Calculated properties

When a (010)-oriented surface of WP2 in Cmc21 (11.2 Å slab) is calculated with DFT (PBE), the γ_surf is 1.41 J m⁻².
We ran r2SCAN+rVV10 on Cl substituting for Te (site 3 of 4) in WTe2 in Pmn21 (1 in 16) (remark: doubtful: it includes the strain energy of another functional's geometry) and found that its ΔE_sub is -0.46 eV.
When an ultrathin sheet of 3R-MoS2 in R3m (3L) is calculated with rev-vdW-DF2, the energy of cleavage is 0.53 J m⁻².
We ran optB86b-vdW on a neutral platinum vacancy in TiPtS4 in P-3m1 (vs. pure elements, 24 atoms/cell) (remark: doubtful: it includes the strain energy of another functional's geometry) and found that its defect formation enthalpy ΔHf is 3.74 eV.